First-principles data

compound; space group; case; functional; density of states within about 0.4 eV of the Fermi level [states/eV per atom]
BaPtGe3; I4mm; Pd substituting for Pt, 1 in 5; r2SCAN+rVV10; 0.323